Within r2SCAN+rVV10, monoclinic I3La3Ru (P21/m) is found to have an E_form of -1.3 eV atom⁻¹. Within r2SCAN+rVV10, triclinic HgI6In2Rb2 (P-1) is found to have an E_form of -1.0 eV atom⁻¹. Within r2SCAN, cubic Ba4ClO18Os6 (I23) is found to have an E_form of -1.9 eV atom⁻¹. tetragonal AlNNiSc (P4/nmm) was studied in r2SCAN, where its E_form equals -1.0 eV atom⁻¹. Within r2SCAN+rVV10, tetragonal Br3EuSbSr2 (P4/mmm) is found to have an E_form of -2.0 eV atom⁻¹. Within r2SCAN, tetragonal AlCo2Fe2GaV2 (P-4m2) is found to have an E_form of -0.3 eV atom⁻¹. monoclinic C8H24Cl2N2Si4 (P21/c) was studied in r2SCAN+rVV10, where its E_form equals -0.4 eV atom⁻¹. Within r2SCAN+rVV10, rhombohedral MgO8Pt3 (R-3m) is found to have an E_form of -0.9 eV atom⁻¹. Within r2SCAN+rVV10, monoclinic Sb4ScY2Zr (P2/m) is found to have an E_form of -1.2 eV atom⁻¹. Within r2SCAN, CoPd2Ag (P4/mmm) is found to have an E_form of 0.0 eV atom⁻¹. Within r2SCAN, orthorhombic Ba3Sn4Sr4 (Immm) is found to have an E_form of -0.7 eV atom⁻¹. Within r2SCAN+U, orthorhombic BaClCuO4P (P212121) is found to have an E_form of -2.4 eV atom⁻¹. Within r2SCAN, CaCu2F9 (P321) is found to have an E_form of -2.1 eV atom⁻¹. Within r2SCAN+rVV10, CeNpSe2S (Cmcm) is found to have an E_form of -2.1 eV atom⁻¹. Within r2SCAN, tetragonal MoTa3 (P4/nmm) is found to have an E_form of -0.1 eV atom⁻¹. Within r2SCAN+rVV10, rhombohedral Br2Pr (R3m) is found to have an E_form of -2.0 eV atom⁻¹. Within r2SCAN, monoclinic NiSi2Ti2 (C2/m) is found to have an E_form of -0.8 eV atom⁻¹. orthorhombic CrO6Pb3 (Cmc21) was studied in r2SCAN+rVV10, where its E_form equals -1.6 eV atom⁻¹. Within r2SCAN+rVV10, Sr2IrP (P21/m) is found to have an E_form of -0.8 eV atom⁻¹. Within r2SCAN, monoclinic Hf3Pd2Pt (P21/m) is found to have an E_form of -0.9 eV atom⁻¹. monoclinic GeO8P2Sn (C2/m) was studied in r2SCAN, where its E_form equals -2.1 eV atom⁻¹. Within r2SCAN, orthorhombic Ag3AlMgZn (Cmcm) is found to have an E_form of -0.1 eV atom⁻¹. Within r2SCAN, monoclinic B4Cr3Mo2 (P21/c) is found to have an E_form of -0.4 eV atom⁻¹. Within r2SCAN, tetragonal Ag4AuO4 (I4/m) is found to have an E_form of -0.1 eV atom⁻¹.